First-principles data

[r2SCAN+rVV10] single Ni adatom on Cu(110) with both in-plane lattice constants reduced by 1.5%: shortest distance to an Cu atom at the most stable adsorption site = 2.30 angstrom, perpendicular height over the clean surface's highest atom, in the most favorable site = 1.05 angstrom, Bader charge q in the most favorable site = -0.09 e, magnitude of the adatom's Hirshfeld magnetic moment (spin only) at the lowest-energy site = 0.26 Bohr magnetons
[r2SCAN+rVV10] α-cristobalite SiO2(101) with a single-silanol density of 4.9 nm⁻², reaction O-Zr(NEtMe)(OH)2* + H2O → O-Zr(OH)3* + HNEtMe (co-reactant's ligand exchange; following O-H* + Zr(NEtMe)4 → O-Zr(NEtMe)3* + HNEtMe and then O-Zr(NEtMe)3* + H2O → O-Zr(NEtMe)2(OH)* + HNEtMe and then O-Zr(NEtMe)2(OH)* + H2O → O-Zr(NEtMe)(OH)2* + HNEtMe; the grafted Zr is bonded to one O and one OH of the surface), 1.63 nm² cell: highest occupied level of the slab relative to the vacuum level after the reaction and removal of any gaseous product = -7.67 eV, lowest unoccupied orbital energy of the slab on the vacuum scale after the step, once any gaseous product has left = -1.28 eV, outward dipole of the supercell after the reaction and removal of any gaseous by-product, minus that of the pre-reaction surface = -0.09 e Å
[hybrid DFT (HSE06)] MgO (space group Fm-3m), N on O's site next to interstitial H, charge -1, spin 1/2, about Cs symmetry (remark: this charge is never the stable one): net unpaired spin on all hydrogen atoms combined = 0.51 electrons, net unpaired spin on all magnesium atoms combined = 0.02 electrons, net unpaired spin on all nitrogen atoms combined = 0.00 electrons, net unpaired spin on all oxygen atoms combined = 0.47 electrons
[r2SCAN+rVV10] SiH3(NMe2) adsorbed on AlN(10-10), with one OH on each top Al and one H on each top N, coverage 1.08 per nm², intact (remark: not checked against measurements; the surface is metastable, as it has a lower form): adsorption energy E_ads (negative = exothermic) = -0.56 eV